crystal & case & functional & remark & result \\
\hline
aminated monoclinic HfO2(001) surface with 3.8 NH2 and 3.8 OH groups per nm² (all in bridging sites) & reaction MoO2Cl2 → MoO2Cl* + Cl*, cell footprint 1.06 nm² & HSE06-D3(BJ)//r²SCAN+rVV10 & r2SCAN+rVV10 missed its lab check on barriers; a lower path may exist; the slab has a lower form & activation barrier (from the adsorbed state) 0.82 eV; transition-state energy (relative to the separated reactants) -1.32 eV \\
clean TiN(100) surface & reaction CCTBA → Co2(CO)5(C6H10)* + CO* (CCTBA = dicobalt hexacarbonyl tert-butylacetylene) at a full inhibitor layer of butanethiol (bound by BuSH → C4H9S* + ½ H2; 5.6 per nm²), 1.78 nm² periodic slab, gas held at 10 Pa & transition-state theory on rev-vdW-DF2//r²SCAN+rVV10 & not checked against measurements; from a constrained structure, not a true saddle; its electronic state is in doubt; the final products' energy is unknown; the reference layer relaxed to a lower form; with estimated vibrations & log10 of the net rate per site in s⁻¹, ignoring competing reactions (150 °C) -79.9; log10 of the net rate per site in s⁻¹, ignoring competing reactions (250 °C) -65.1; log10 of the net rate per site in s⁻¹, ignoring competing reactions (350 °C) -54.9 \\